{"compound": "P4/mmm TaRu(101) on Fddd Sc2Se3(001)", "method": "r2SCAN+rVV10 with HSE06 band edges", "remark": "this method failed a lab check: a barrier's change between two metals on one substrate", "n-SBH [eV]": 0.24, "p-SBH [eV]": 1.01}
{"compound": "Zr2Si on Si(001), with segregated Se", "method": "r2SCAN with HSE06 band edges", "remark": "this method failed its lab check", "n-SBH [eV]": 0.35, "p-SBH [eV]": 0.76}
{"compound": "TiSi/Si(111) stack, with interfacial H", "method": "r2SCAN with HSE06 band edges", "remark": "this method failed its lab check", "n-SBH [eV]": 0.40, "p-SBH [eV]": 0.72}
{"compound": "TiNi2Ga/4H-SiC(0001) stack", "method": "r2SCAN with HSE06 band edges", "remark": "this method failed its lab check", "n-SBH [eV]": 1.16, "p-SBH [eV]": 1.98}
{"compound": "CsCl-type VTc(110)/tetragonal CdSnP2(110) contact", "method": "r2SCAN+rVV10 with HSE06 band edges", "remark": "this method failed a lab check: a barrier's change between two metals on one substrate", "n-SBH [eV]": -0.02, "p-SBH [eV]": 1.22}
{"compound": "Ni/Ge(100) stack", "method": "r2SCAN with HSE06 band edges", "n-SBH [eV]": 0.58, "p-SBH [eV]": 0.07, "observed": "Ni on Ge: Schottky barrier for electrons 0.49 eV (300 K, n-type, highest reported value)"}
{"compound": "TiSi/AlSb(110) stack", "method": "r2SCAN with HSE06 band edges", "remark": "this method failed a lab check: a barrier's change between two contacts on one III–V crystal; this method failed a lab check: a barrier's change between two nitrides or other such compounds on Si or Ge", "n-SBH [eV]": 0.86, "p-SBH [eV]": 0.71}
{"compound": "amorphous Al0.6B0.4O1.5/GaN stack", "method": "r2SCAN with hybrid band edges", "remark": "a learned potential made the glass; this method failed a lab check: barrier for electrons", "electron injection barrier [eV]": 3.432}
{"compound": "hexagonal Nb3Se4(10-10)/cubic GaAs(110) contact", "method": "r2SCAN+rVV10 with HSE06 band edges", "remark": "this method failed a lab check: a barrier's change between two metals on one substrate", "n-SBH [eV]": 1.03, "p-SBH [eV]": 0.28}
{"compound": "Mo on BAs(001)", "method": "r2SCAN with HSE06 band edges", "remark": "this method failed a lab check: a barrier's change between two contacts on one III–V crystal; this method failed a lab check: a barrier's change between two nitrides or other such compounds on Si or Ge", "n-SBH [eV]": 1.26, "p-SBH [eV]": 0.50}
{"compound": "TaRh3/Ge(111) stack", "method": "r2SCAN with HSE06 band edges", "remark": "this method failed its lab check", "n-SBH [eV]": 0.59, "p-SBH [eV]": 0.06}
{"compound": "B substituting for Ge at the Al(001)/Ge(001) interface", "system": "1.55×10¹⁴ per cm²", "method": "r2SCAN meta-GGA", "remark": "the Fermi level reaches a band edge; an idealized interface; this method failed its lab check", "electron SBH [eV]": 0.36, "φB,p [eV]": -0.01}
{"compound": "monolayer phosphorene on ZrC(100)", "method": "r2SCAN+rVV10 with HSE06 band edges", "remark": "this method failed a lab check: a barrier's change between two contacts, against spectra", "n-SBH [eV]": 0.461, "p-SBH [eV]": 1.056}
{"compound": "orthorhombic HfSi(210)/orthorhombic Sr2Sn(100) contact", "method": "r2SCAN+rVV10 with HSE06 band edges", "remark": "this method failed a lab check: a barrier's change between two metals on one substrate", "n-SBH [eV]": 0.37, "p-SBH [eV]": 0.16}
{"compound": "interface between Zn(0001) and YF3(010) (β-YF3 type)", "method": "r2SCAN+rVV10 with HSE06 band edges", "n-SBH [eV]": 3.50}
{"compound": "TiSi/Si(111) stack, with interfacial As", "method": "r2SCAN with HSE06 band edges", "remark": "this method failed its lab check", "n-SBH [eV]": 0.28, "p-SBH [eV]": 0.84}
{"compound": "interstitial O at the PtSi(110)/Si(111) interface", "system": "1.3×10¹⁴ per cm²", "method": "r2SCAN meta-GGA", "remark": "another sort of site lies lower; a lone dopant may differ; an idealized interface; this method failed its lab check", "electron SBH [eV]": 0.33, "φB,p [eV]": 0.44}
{"compound": "Sc2Pt/diamond(100) stack", "method": "r2SCAN with HSE06 band edges", "remark": "this method failed its lab check", "n-SBH [eV]": 4.07, "p-SBH [eV]": 1.23}
{"compound": "Pnnm CuSe2(010) on Fm-3m CaF2(111)", "method": "r2SCAN+rVV10 with HSE06 band edges", "remark": "this method failed a lab check: a barrier's change between two metals on one substrate", "n-SBH [eV]": 4.98, "p-SBH [eV]": 4.52}
{"compound": "tetragonal WSi2(101)/α-B6O(10-11) contact", "method": "r2SCAN+rVV10 with HSE06 band edges", "remark": "this method failed a lab check: a barrier's change between two metals on one substrate", "n-SBH [eV]": 1.43, "p-SBH [eV]": 1.37}
{"compound": "NbSn2/CdSe(0001) stack", "method": "r2SCAN with HSE06 band edges", "remark": "this method failed its lab check", "n-SBH [eV]": -0.21, "p-SBH [eV]": 1.62}
{"compound": "NiAl/AlN(000-1) stack", "method": "r2SCAN with HSE06 band edges", "remark": "this method failed its lab check", "n-SBH [eV]": 2.13, "p-SBH [eV]": 3.48}
{"compound": "α-W(110)/cubic InAs(110) contact", "method": "r2SCAN+rVV10 with HSE06 band edges", "remark": "this method failed a lab check: a barrier's change between two metals on one substrate", "n-SBH [eV]": -0.68, "p-SBH [eV]": 0.97}
{"compound": "NbRh3/Si(100) stack", "method": "r2SCAN with HSE06 band edges", "remark": "this method failed its lab check", "n-SBH [eV]": 0.64, "p-SBH [eV]": 0.47}